With PBEsol+SOC, we obtain for the CCl2Eu2N2 (1 0 0) surface (space group C2/m) (thickness t = 9.4 Å) a magnetic moment of 2.0 Bohr magnetons per atom.

Calculations on the ordered In0.2Al0.8P0.4As0.6 (0 1 0) surface (space group Cm) (thickness t = 4.0 Å) with HISS yield a computed direct band gap of 3.139 eV.

With LDA, we obtain for a Cu-on-Ni substitution in AsMg2Ni3 (space group R-3m) (1-in-12 replacement) (remark: doubtful: it includes the strain energy of another functional's geometry) a ΔE_sub of 0.5 eV.

Calculations on the MoPt4Rh4 (1 0 0) surface (space group I4/mmm) (thickness t = 4.1 Å) with HSE06 (remark: doubtful: it includes the strain energy of another functional's geometry) yield a surface formation energy of 2.4 J m⁻².

With optPBE-vdW, we obtain for a Si-on-Ga substitution (11-fold site) in Ga5IrTi (space group P4/mmm) (5% Si substitution) a DOS near EF (about ±0.4 eV) of 0.508 states/eV per atom.

Calculations on Ca2LiO6Ru (space group P2_1/c) with HSE06 yield a DOS near EF (about ±0.4 eV) of 0.018 states/eV per atom and a largest local spin magnetic moment μ_spin of 0.575 Bohr magnetons.

With MACE-MPA-0 (machine-learned potential), we obtain for Ag2CuSc3Se6 (space group P-31m) a modulus of rigidity (Hill average) of 14.85 GPa, an E_Hill of 41.49 GPa, a highest zone-center phonon frequency of the computed cell of 234.4 1/cm, a Poisson's ratio (Hill) of 0.397, a vL (polycrystal) of 3.883 km/s and a polycrystalline shear wave velocity of 1.603 km/s.

With PBEsol, we obtain for Nb6Ti2Zr (space group C2/m) (remark: without LO-TO splitting) a top zone-centre optical mode of 203 1/cm.